gaseous MgF, name: magnesium monofluoride by PBE0-D3(BJ)//ωB97X-D3(BJ) (remark: not checked against measurements) -> vertical ionization energy 8.03 eV, adiabatic ionization energy 7.97 eV, vertical electron affinity 1.28 eV, adiabatic electron affinity 1.32 eV, anion vertical detachment energy 1.37 eV
gaseous AlMe2(OPh), name: dimethyl(phenoxo)aluminium by B2GP-PLYP-D3(BJ)//ωB97X-D3(BJ) (remark: not checked against measurements) -> vertical ionization energy 8.30 eV, adiabatic ionization energy 7.89 eV, adiabatic electron affinity 0.22 eV, anion vertical detachment energy 1.18 eV
gaseous Rh(MeCp)(cod), name: (1,5-cyclooctadiene)(methylcyclopentadienyl)rhodium by B2GP-PLYP-D3(BJ)//ωB97X-D3(BJ) (remark: not checked against measurements) -> vertical ionization energy 6.94 eV, adiabatic ionization energy 6.62 eV
gaseous AlMeBr2, name: dibromo(methyl)aluminium by CCSD(T)//ωB97X-D3(BJ) -> vertical ionization energy 10.73 eV, adiabatic ionization energy 10.16 eV
gaseous HfClBr3, name: tribromochlorohafnium by r²SCAN-D4//ωB97X-D3(BJ) (remark: not checked against measurements) -> vertical ionization energy 10.31 eV, adiabatic ionization energy 10.35 eV, vertical electron affinity 0.72 eV, adiabatic electron affinity 1.24 eV, anion vertical detachment energy 2.22 eV
gaseous As(NH2)2, name: diamidoarsenic by ωB97M-V//ωB97X-D3(BJ) (remark: not checked against measurements) -> vertical ionization energy 6.97 eV, adiabatic ionization energy 6.32 eV, adiabatic electron affinity 0.62 eV, anion vertical detachment energy 0.94 eV
gaseous TaCl4(dmp), name: tetrachloro(3-dimethylaminopropyl)tantalum by B2GP-PLYP-D3(BJ)//ωB97X-D3(BJ) (remark: not checked against measurements) -> vertical ionization energy 9.28 eV, vertical electron affinity 1.50 eV, adiabatic electron affinity 1.80 eV, anion vertical detachment energy 2.03 eV
gaseous Hf(OMe), name: methoxohafnium by PBE0-D3(BJ)//ωB97X-D3(BJ) (remark: not checked against measurements) -> vertical ionization energy 6.27 eV, adiabatic ionization energy 6.13 eV
gaseous BCl(OMe), name: chloro(methoxo)boron by B2GP-PLYP-D3(BJ)//ωB97X-D3(BJ) (remark: not checked against measurements) -> vertical ionization energy 8.31 eV, adiabatic ionization energy 6.51 eV, vertical electron affinity 0.34 eV, adiabatic electron affinity 0.80 eV, anion vertical detachment energy 1.48 eV
gaseous RhCp(NH3), name: ammine(cyclopentadienyl)rhodium by ωB97M-V//ωB97X-D3(BJ) (remark: not checked against measurements) -> vertical ionization energy 5.93 eV, adiabatic ionization energy 5.70 eV
gaseous Mo(CO)5(N2), name: pentacarbonyl(dinitrogen)molybdenum by B2GP-PLYP-D3(BJ)//ωB97X-D3(BJ) -> vertical ionization energy 8.50 eV
gaseous AlH2(OSiH3), name: dihydrido(siloxo)aluminium by PBE0-D3(BJ)//ωB97X-D3(BJ) (remark: not checked against measurements) -> vertical ionization energy 10.22 eV, adiabatic ionization energy 10.11 eV, adiabatic electron affinity 0.47 eV, anion vertical detachment energy 1.31 eV